Li2CdMnF6 [R3] by r²SCAN+U => mean electron effective mass 0.57 m_e
triclinic C12H8Cl2N2O4S [P-1] by r²SCAN+rVV10 => mean electron effective mass 18.00 m_e
monoclinic PbSnBr4 [C2/m] by r²SCAN+rVV10 => mean electron effective mass 0.43 m_e
orthorhombic Li2AgRuF8 [Cmmm] by r²SCAN => mean electron effective mass 1.40 m_e
monoclinic Ag2MnO2(PO4) [C2/m] by HSE => mean electron effective mass 1.70 m_e
TlFeCl3 [C2/m] by r²SCAN+U+rVV10 => mean electron effective mass 26.00 m_e
triclinic FePaV2O6 [P1] by r²SCAN+U => mean electron effective mass 31.00 m_e
Rb4TeSe [P4/mmm] by r²SCAN+rVV10 => mean electron effective mass 0.33 m_e
rhombohedral KTl2BiCl6 [R3] by r²SCAN+rVV10 => mean electron effective mass 1.30 m_e
monoclinic Cs4CuAuAs2 [C2/m] by r²SCAN+rVV10 => mean electron effective mass 0.41 m_e
monoclinic CsKCl6 [P2/m] by r²SCAN+rVV10 => mean electron effective mass 2.20 m_e
monoclinic Tl3CePu2S6 [C2/m] by r²SCAN+rVV10 => mean electron effective mass 6.20 m_e
monoclinic SrCrO4 [P2_1/c] by r²SCAN => mean electron effective mass 9.60 m_e
BaGa2Te4 [I422] by r²SCAN+rVV10 => mean electron effective mass 0.25 m_e
monoclinic Fe(VO)2(PO4)2 [P2_1/c] by r²SCAN+U => mean electron effective mass 6.70 m_e
trigonal NaPbMoF6 [P-31c] by r²SCAN+U => mean electron effective mass 0.96 m_e
orthorhombic RbNa2Sn2Br7 [Imm2] by r²SCAN+rVV10 => mean electron effective mass 0.31 m_e
monoclinic Fe2ZrF8 [C2/m] by r²SCAN+U => mean electron effective mass 4.30 m_e
NaAgOsBr6 [P-31c] by r²SCAN+rVV10 => mean electron effective mass 7.50 m_e
orthorhombic K2B2Se3O10 [Pnma] by r²SCAN => mean electron effective mass 2.60 m_e
monoclinic SrMn6O12 [C2/m] by r²SCAN+U => mean electron effective mass 3.80 m_e
triclinic W4PCl11 [P1] by r²SCAN+U+rVV10 => mean electron effective mass 2.30 m_e
monoclinic Ag2CuMgF6 [P2_1/c] by r²SCAN => mean electron effective mass 15.00 m_e
tetragonal Li2VSiO5 [P4/nmm] by r²SCAN+U => mean electron effective mass 13.00 m_e